HfSn3S2Se6 (Pm), Te substituting for S (next to 3 Sn), 1 in 8 by LDA (remark: doubtful: it includes the strain energy of another functional's geometry) -> substitution energy E_sub 0.71 eV
Ca2AgAl7 (P4mm), Pb substituting for Ag, 1 in 4 by r²SCAN+SOC (remark: doubtful) -> substitution energy E_sub 0.96 eV
hafnium zirconium nitride (HfZrN) (P3m1), C dopant on a N site (CN), substitution level 1/9 by SevenNet-0 (machine-learned potential) -> substitution energy E_sub 1.49 eV
yttrium cobalt gallium germanide (Y2Co4GaGe3) (P-4m2), In dopant on a Ga site (InGa), substitution level 1/4 by r²SCAN+rVV10 -> substitution energy E_sub 1.05 eV
Ga2PSb (I-42d), S dopant on a P site (SP), substitution level 1/10 by r²SCAN+SOC (remark: doubtful: it includes the strain energy of another functional's geometry) -> substitution energy E_sub 0.67 eV
hafnium nitride (Hf4N5) (I4/m), C dopant on a N site (CN) (4-fold site), substitution level 1/20 by HSE -> substitution energy E_sub 2.56 eV
Ge5Si3 (P-4m2), In dopant on a Ge site (InGe) (site 3 of 3), substitution level 1/20 by LDA (remark: doubtful: it includes the strain energy of another functional's geometry) -> substitution energy E_sub 0.74 eV
Cu2C3S3 (P-1), Pt dopant on a Cu site (PtCu) (site 3 of 3), substitution level 1/8 by GGA-PBEsol -> substitution energy E_sub 0.65 eV
BeTe (P42/mnm), S substituting for Te, 1 in 16 by r²SCAN -> substitution energy E_sub -1.04 eV
SnSi5Ge6 (P2), As dopant on a Ge site (AsGe) (next to 3 Si and 1 Sn), substitution level 1/12 by HSE (remark: doubtful: it includes the strain energy of another functional's geometry) -> substitution energy E_sub 0.63 eV
MoRh4 intermetallic (C2/m), Mn dopant on a Mo site (MnMo), substitution level 1/6 by GGA-PBEsol -> substitution energy E_sub 0.37 eV
titanium nickel silicide (TiNi3Si8) (R-3m), Co dopant on a Ni site (CoNi) (site 2 of 2), substitution level 1/12 by GGA-PBEsol -> substitution energy E_sub -0.73 eV
In3Sn4 intermetallic (I4/mmm), Ga dopant on an In site (GaIn) (next to 8 In and 4 Sn), substitution level 1/15 by GGA-PBEsol -> substitution energy E_sub 0.13 eV
Pb3SnS2Se2 (Pmm2), As dopant on a Se site (AsSe) (next to 6 Pb), substitution level 1/8 by HSE (remark: doubtful: it includes the strain energy of another functional's geometry) -> substitution energy E_sub 1.81 eV
Ru3Cu8 intermetallic (C2/m), Ag dopant on a Ru site (AgRu) (next to 11 Cu and 1 Ru), substitution level 1/9 by GGA-PBEsol -> substitution energy E_sub -0.38 eV
Sr3HfGe2O9 (P-3m1), P dopant on an O site (PO) (next to 1 Ge and 1 Hf), substitution level 1/27 by SevenNet-0 (machine-learned potential) -> substitution energy E_sub 6.51 eV
Ba2Pd3AuIn4 (C222), Sr substituting for Ba, 1 in 6 by MS-PBEl (remark: doubtful: it includes the strain energy of another functional's geometry) -> substitution energy E_sub -0.01 eV
CoHfF6 (Fm-3m), Cu substituting for Co, 1 in 4 by r²SCAN (remark: doubtful: the run may have ended in a false, metastable or unconverged electronic or spin state) -> substitution energy E_sub 0.78 eV
molybdenum telluride (Mo3Te4) (R-3), Au dopant on a Mo site (AuMo), substitution level 1/12 by optB88-vdW (remark: doubtful: it includes the strain energy of another functional's geometry) -> substitution energy E_sub 1.04 eV
TiSn3S4Te4 (C2), V substituting for Sn (next to 2 S and 4 Te), 1 in 6 by HSE -> substitution energy E_sub -1.24 eV
NbTi2Si2C5 (P3m1), B dopant on a C site (BC) (next to 3 Si and 1 Ti), substitution level 1/15 by GGA-PBEsol -> substitution energy E_sub 0.66 eV
magnesium lead selenide (MgPb2Se3) (P-3m1), Cl dopant on a Se site (ClSe) (site 3 of 4), substitution level 1/18 by SevenNet-l3i5 (machine-learned potential) -> substitution energy E_sub -0.72 eV
Pt3Al (I4/mcm), Mn substituting for Al, 1 in 8 by GGA-PBEsol -> substitution energy E_sub 1.90 eV
PtAu3 (Pmm2), Pd substituting for Au (site 1 of 3), 1 in 24 by PET-OMat-S (machine-learned potential) -> substitution energy E_sub -0.25 eV
Ag5Cu (Amm2), Li substituting for Cu, 1 in 6 by r²SCAN -> substitution energy E_sub -0.82 eV
barium orthovanadate (R-3m), Na dopant on a Ba site (Na_Ba) (6-fold site), substitution level 1/6 by r²SCAN+rVV10 -> substitution energy E_sub 6.44 eV
In4P3Sb (Pmm2), Si dopant on an In site (SiIn) (next to 2 P and 2 Sb), substitution level 1/16 by GGA-PBEsol -> substitution energy E_sub 0.93 eV
strontium ruthenium nickel silicide (SrRuNiSi2) (I-4m2), Cu dopant on a Ni site (CuNi), substitution level 1/5 by SevenNet-l3i5 (machine-learned potential) -> substitution energy E_sub 0.69 eV
tungsten diarsenide (C2/m), Zn dopant on a W site (ZnW), substitution level 1/12 by HSE (remark: doubtful: it includes the strain energy of another functional's geometry) -> substitution energy E_sub 1.23 eV
tantalum titanium vanadium carbide (Ta3Ti2VC6) (P-1), Hf dopant on a Ta site (Hf_Ta) (site 2 of 2), substitution level 1/6 by HSE -> substitution energy E_sub -0.29 eV
MgCd2ZnTe4 (R3m), P substituting for Te (next to 1 Cd and 3 Zn), 1 in 16 by PBEsol+D3(BJ) (remark: doubtful: it includes the strain energy of another functional's geometry) -> substitution energy E_sub 1.35 eV
rock-salt scandium monoselenide, Mo dopant on a Sc site (MoSc), substitution level 1/16 by r²SCAN-L (remark: doubtful: it includes the strain energy of another functional's geometry) -> substitution energy E_sub 3.44 eV